{"compound": "missing oxygen atom in amorphous In-Ga-Zn oxide with In, Ga and Zn in the atomic ratio 2:1:3", "system": "O environment 2In + 2Zn, 4-site mean", "method": "HSE06", "remark": "a learned potential made the glass; not checked against measurements; the RPA puts such levels lower in energy; leaves out sites that trap nothing; some of its traps are shallow in r2SCAN, and may ionise in a larger cell", "charge-state transition level (+2/0) under the CBM [eV]": -0.02}
{"compound": "hydroxylated TiO2 (anatase) (001), 4.7 terminal OH/nm^2", "system": "reaction O-H* + O-Ti(OH)3* → (O)2Ti(OH)2* + H2O (condensation; following O-H* + TiCl4 → O-TiCl3* + HCl and then O-TiCl3* + H2O → O-TiCl2(OH)* + HCl and then O-TiCl2(OH)* + H2O → O-TiCl(OH)2* + HCl and then O-TiCl(OH)2* + H2O → O-Ti(OH)3* + HCl; the grafted Ti is bonded to two O of the surface), 1.28 nm² surface cell", "method": "r²SCAN+rVV10", "remark": "not checked against measurements", "ΔE to the non-interacting products (reaction energy) [eV]": 1.94, "reaction energy including product desorption, at the best site found [eV]": 0.65, "ΔE(ads. products), pre-desorption reaction energy [eV]": 0.33, "ΔE_des of the gaseous product [eV]": 1.61}
{"compound": "isolated Sb atom adsorbed at the B-type ledge of Pt(111) (triangular microfacet geometry)", "method": "r²SCAN+rVV10", "remark": "the slab's magnetism may be an artefact", "E_step − E_terrace (adatom at the lower step edge) [eV]": -0.489}
{"compound": "ZnTe", "system": "tellurium monovacancy, spin state with total moment 1 μB for defect charge +1 and 0 μB for defect charge 0", "method": "DD-r²SCAN + one-dimensional multiphonon theory with HSE06 coupling", "remark": "one charge is never the lowest (negative U); one vibration describes it poorly; from an extrapolated curve; such values missed their lab check badly, and real capture can be far faster", "direct multiphonon hole capture cross-section at 300 K, charge state 0 [cm²]": 1.3e-14}
{"compound": "o-HfO2", "space_group": "Pca21, no. 29", "system": "nitrogen atom occupying an oxygen lattice site complexed with an aluminum atom occupying a hafnium lattice site, +1 charge state, spin-1/2, at the O site with 3 Hf neighbors at an average distance of 2.10 Å, near-C1 symmetry", "method": "DD-PBE0 on HSE06 geometries", "remark": "the electron may be partly the host's own", "N↑ − N↓ summed over all Al atoms [electrons]": 0.00, "N↑ − N↓ summed over all Hf atoms [electrons]": 0.01, "N↑ − N↓ summed over all N atoms [electrons]": 0.81, "N↑ − N↓ summed over all O atoms [electrons]": 0.19}
{"compound": "bilayer of GaSe-type Ga2SSe (Se-Ga-Ga-S from the bottom) on ZrS2 sliding from AbC AbbA to AbC BccB stacking", "system": "atomic planes listed from the bottom, A/B/C for anions, layers strained to share one in-plane unit cell", "method": "r²SCAN+rVV10", "remark": "not checked against measurements; the shear stress is rough", "peak interlayer shear stress (out of AbC AbbA stacking) [MPa]": 360}
{"compound": "reaction Si2H6* → SiH3SiH2* + H* on Ni-terminated δ-Ni2Si(100) (axes b < a < c) precovered with 2.9 CH2CHCH2 per nm²", "system": "surface cell area 1.05 nm²", "method": "harmonic transition-state theory on optB88-vdW//rev-vdW-DF2", "remark": "the same calculation in rev-vdW-DF2 missed its lab check on clean surfaces' barriers; the layer rearranges into a higher form than its reference, and a lower one may exist", "base-10 logarithm of the reaction probability per incident gas molecule at 300 °C, if not blocked by the layer": 0.0}
{"compound": "rhombohedral LaAlO3", "space_group": "R-3c, no. 167", "system": "nitrogen atom occupying an oxygen lattice site complexed with a hafnium atom occupying an aluminum lattice site, global-minimum configuration found for each charge state", "method": "HSE06", "remark": "rough, as the host's stress is far from linear; not checked against measurements", "(+2/0) charge transition level above the VBM at -1.5% hydrostatic volume change [eV]": 1.386, "(+2/0) charge transition level above the VBM at +1.5% hydrostatic volume change [eV]": 1.409, "ε(+2/0) − E_VBM at +2% biaxial (001) strain [eV]": 1.408, "ε(+2/0) − E_VBM for the lowest-energy orientation under [100] uniaxial stress at -1% strain [eV]": 1.290, "ε(+2/0) − E_VBM for the lowest-energy orientation under [100] uniaxial stress at +1% strain [eV]": 1.377}
{"compound": "Sr:Hf0.5Zr0.5O2 in the antipolar Pbca phase, 3.12 cation% Sr, with compensating V_O on 1.56% of O sites", "system": "in-plane cell vectors of the polar phase's (111) plane scaled by 0% biaxial strain, own orientation of lowest energy, one special quasi-random Zr16Hf15SrO63 cell", "method": "r²SCAN+rVV10", "remark": "not checked against measurements", "total energy difference with respect to the Pca2_1 ferroelectric film [meV per formula unit]": -15.3}
{"compound": "Si", "system": "substitutional selenium complexed with substitutional platinum, charge 0, spin 1, about C3v symmetry, nucleus: Se with 3 Si at 2.42 Å and 1 Pt at 2.50 Å, part of the defect, 2.5 Å from the atom with the most spin", "method": "HSE06", "remark": "the ground state is unsure; sensitive to the k-mesh; rough, as it's sensitive to the k-mesh; the isotropic part lacks core polarization; in a test radical the isotropic part was over 25% off the all-electron value", "isotropic part of the ⁷⁷Se hyperfine interaction [MHz]": -33.3, "axial part b of the ⁷⁷Se hyperfine interaction (A∥ = a_iso + 2b) [MHz]": -2.97}
{"compound": "amorphous HfO2 between TaN(001) electrodes with 4.8 more O per nm²", "system": "N atom (bonded to 5 Ta at 2.11 to 2.34 Å and 1 Hf at 2.51 Å; 3.0 Å from the defect's centre; 0.4 Å outside the electrode's outer plane) at H on O's site (1.9 Å into the amorphous HfO2 from the electrode's outer plane) in a stack", "method": "r²SCAN ΔSCF", "remark": "atoms' shifts narrowly missed their lab check; one small model of the interface; the stack has a lower, rebuilt form; includes a wider rearrangement of the stack; atoms move off their sites", "N 1s BE (vs. E_F, calibrated to one measured line) [eV]": 397.77, "N 1s core-electron binding energy (CEBE) minus its mean inside the electrode without the defect [eV]": -0.26}
{"compound": "ZnO", "system": "aluminum atom occupying a zinc lattice site complexed with a silver atom occupying a zinc lattice site, global-minimum configuration found for each charge state", "method": "HSE06", "remark": "it may have changed its form; not checked against measurements", "change in defect formation energy at -2% biaxial strain in the (001) plane for charge state +1, with the Fermi level at the VBM [meV]": 77}
{"compound": "hafnon (HfSiO4)", "system": "scandium atom occupying a hafnium lattice site, charge +1, spin 1, about C1 symmetry, nucleus: O with 1 Si at 1.67 Å, 1 Hf at 2.15 Å and 1 Sc at 2.77 Å, 2.87 Å from the atom with the most spin", "method": "DD-PBE0 on HSE06 geometries", "remark": "a lower, rearranged state exists", "¹⁷O isotropic hyperfine coupling constant [MHz]": -26.4, "anisotropic part b of the ¹⁷O hyperfine interaction (A∥ = a_iso + 2b) [MHz]": -52.1, "¹⁷O nuclear quadrupole coupling e²Qq/h [MHz]": -11.4, "net unpaired spin inside the atomic Voronoi polyhedron [electrons]": 0.666}
{"compound": "O vacancy with added N near the interface of HfO2/SiO2 on Si0.75Ge0.25(001) strained to Si", "system": "on the amorphous SiO2 side, 0.1 Å from interface 1 between SiO2 and the top (001) face of Si0.75Ge0.25", "method": "r2SCAN", "remark": "one site in one model; the same calculation in HSE06 missed its lab check", "(0/-1) charge transition level above the VBM of Si0.75Ge0.25 [eV]": 0.10}
{"compound": "SiO2(101) (α-cristobalite, 4.9 single silanols/nm²)", "system": "band of the Si-O stretch of OH bonded to Si (mixed with the bend of OH bonded to Si; motion of the slab's own bonds; the lower in wavenumber of 2 such; one mode per cell) at the reacting site after the step Zr-O-H* + HfCl4 → Zr-O-HfCl3* + HCl (earlier: ZrCl4 binds at O-H and loses Cl as HCl, then H2O replaces the grafted group's Cl with OH, releasing HCl (three times)), cell area 1.6 nm²", "method": "PBEsol", "remark": "such values missed their lab check in r2SCAN+rVV10; the product may have lower forms", "band position (harmonic approximation) [cm^-1]": 897}
{"compound": "F occupying the oxygen site in a-Ga2O3", "system": "O site, originally CN = 3 with r(O–Ga) = 1.79, 1.86, 1.98 Å", "method": "DD-PBE0", "remark": "a learned potential made the glass; not checked against measurements; one site in one model", "Fermi level, counted upwards from the conduction band minimum, at which the ion takes two electrons and parts into a neutral O vacancy and a distant ion (charge +1) [eV]": -0.91}